{"formula": "a 5-layer stack of WSe2 in AbA BcB AbA BaB AcA stacking", "case": "sites lettered from the bottom, anions in capitals", "xc": "r2SCAN+rVV10", "remark": "not checked against measurements", "VBM at Γ relative to the vacuum level above [eV]": -5.098, "layer 1 character of the valence-band maximum (bottom layer = 1) [%]": 8, "layer 2 character of the valence-band maximum (bottom layer = 1) [%]": 33, "layer 3 character of the valence-band maximum (bottom layer = 1) [%]": 35, "layer 4 character of the valence-band maximum (bottom layer = 1) [%]": 20, "layer 5 character of the valence-band maximum (bottom layer = 1) [%]": 5}